- monoclinic BiScSe3 in P21/m, (100) surface, 13.0 Å thick film: SevenNet-l3i5 (machine-learned potential) surface energy 0.5 J/m²
- monoclinic Cu2Sr3Ba in C2/m, Au-on-Cu substitution (site 2 of 2), on 1 of 12 sublattice sites: DFT (PBEsol) density of states within about 0.4 eV of the Fermi level 0.877 states/eV per atom
- trigonal Al2CuNi3Hf2 in P3m1, neutral antisite Al on the Ni sublattice (next to 3 Al, 4 Hf and 4 Ni), 32-atom simulation cell: r2SCAN meta-GGA density of states within about 0.4 eV of the Fermi level 0.443 states/eV per atom
- Ge3Si2C in P3m1, neutral C vacancy, 24-atom cell: GFN1-xTB (tight binding) density of states within about 0.4 eV of the Fermi level 0.231 states/eV per atom